When GaAuLaCa (F-43m, no. 216) is calculated with RPA@r2SCAN, the energy of formation is -0.62 eV per atom.
We ran GFN1-xTB (tight binding) on B$_2$NAs (P-4m2, no. 115) (uniaxial [001] strain of +1.6%) and found that its energy relative to the unstrained cell is 2.611 meV/atom and its uniaxial stress, positive in tension is 5.506 GPa.